Computed values

| Compound | Space group | System | Theory | Remark | Formation energy [eV] |
|---|---|---|---|---|---|
| body-centered cubic lithium | - | neutral carbon interstitial defect, 54-atom cell, chemical potentials of the pure elements | PET-OMAD-S (machine-learned potential) | - | 1.69 |
| W2MoSi6 | Fmmm | neutral vacant silicon site (next to 1 Mo, 5 Si and 4 W), 27-atom cell, chemical potentials of the pure elements | PET-OMat-S (machine-learned potential) | - | 2.29 |
| GeSi3O8 | Cmmm | neutral vacant oxygen site (site 1 of 3), 24-atom cell, chemical potentials of the pure elements | SevenNet-l3i5 (machine-learned potential) | - | 4.36 |
| 1T-niobium disulfide | - | neutral sulfur self-interstitial, biaxially strained by +1% in the (0001) plane, supercell of 27 atoms, niobium-rich | PBE | doubtful: it includes the strain energy of another functional's geometry | 4.54 |
| MgCdTe2 | P3m1 | neutral vacant cadmium site, 36-atom cell, chemical potentials of the pure elements | PBEsol | - | 2.81 |
| Cd5HgS5Se | P31m | neutral vacant cadmium site (next to 4 S), 36-atom cell, chemical potentials of the pure elements | PET-OMat-S (machine-learned potential) | - | 3.52 |
| Zr2Ta3 | R-3m | neutral Zr vacancy, 35-atom cell, Zr-rich | PET-OMat-S (machine-learned potential) | - | 0.03 |
| ThCr2Si2-type LaPd2As2 | - | neutral lanthanum self-interstitial, 25-atom cell, chemical potentials of the pure elements | r²SCAN+rVV10 | doubtful: it includes the strain energy of another functional's geometry | 2.13 |
| Y3Sc2InP6 | P3m1 | neutral phosphorus on the yttrium site (site 3 of 3), 48-atom cell, chemical potentials of the pure elements | LDA | doubtful: it includes the strain energy of another functional's geometry | 4.64 |
| B2 ZrRu | Pm-3m | neutral hydrogen interstitial defect, supercell of 32 atoms, under zirconium-rich conditions | PBEsol | - | 0.04 |
| Pt2S2SeTe | P3m1 | neutral platinum on the selenium site, 24-atom cell, chemical potentials of the pure elements | r²SCAN+rVV10 | doubtful: it includes the strain energy of another functional's geometry | 0.88 |
| Heusler NbRu2Al | - | neutral niobium on the aluminum site, 32-atom cell, chemical potentials of the pure elements | PBE | - | 1.88 |
| Mo2S2SeTe | P3m1 | neutral vacant tellurium site, 24-atom cell, chemical potentials of the pure elements | r²SCAN+D3(BJ) | - | 1.88 |
| monoclinic lanthanum tantalate | P2_1/c | neutral copper interstitial defect, 24-atom cell, chemical potentials of the pure elements | MACE-MPA-0+D3(BJ) (machine-learned potential) | - | 3.13 |
| Ga3AlAs4 | Amm2 | neutral vacant arsenic site (next to 2 Al and 2 Ga), 32-atom cell, chemical potentials of the pure elements | LDA | doubtful: it includes the strain energy of another functional's geometry | 3.83 |
| WRuSi | P31m | neutral vacant tungsten site, 27-atom cell, chemical potentials of the pure elements | MACE-MPA-0 (machine-learned potential) | - | 1.05 |